According to CCSD(T)//PBE0-D3(BJ), the gas-phase reaction BiPh3 + H2O → BiPh2(OH) + C6H6 (remark: not checked against measurements; the barrier from the reactants' complex may be much higher) has a ΔH‡ (298 K), one step, relative to separated reactants of 143.7 kJ/mol.
At the ωB97M-V without VV10//ωB97X-D3(BJ) level, gaseous Ga(tBu) (name: (tert-butyl)gallium) (remark: not checked against measurements) shows a mean static electronic polarisability of 13.9 Å3.